Computed values

- NiSi (Pnma), dissolved W, rich limits set by the pure elements or spontaneous vacancies, ignoring other compounds: DFT-r2SCAN (remark: this method missed its lab check) equilibrium activation energy for diffusion by the Ni vacancy mechanism, relative to its most stable site (Ni-rich limit) 4.17 eV, activation energy for Ni-vacancy-mediated diffusion at equilibrium under Si-rich conditions, referenced to the most stable site 3.22 eV
- nickel monoaluminide (Pm-3m), sodium impurity atoms dissolved, Δμ_i ≤ 0 and vacancy E_f ≥ 0 as the only bounds on the rich limits, no limits from other compounds: RPBE on r²SCAN geometries (remark: the same calculation in r2SCAN missed its lab check; this route is in doubt) equilibrium activation energy for diffusion by the Ni vacancy mechanism, relative to its most stable site (Ni-rich limit) 5.07 eV, activation energy for Al-vacancy-mediated diffusion at equilibrium under Ni-rich conditions, referenced to the most stable site 2.44 eV, activation energy for Ni-vacancy-mediated diffusion at equilibrium under Al-rich conditions, referenced to the most stable site 2.37 eV, equilibrium activation energy for diffusion by the Al vacancy mechanism, relative to its most stable site (Al-rich limit) 3.90 eV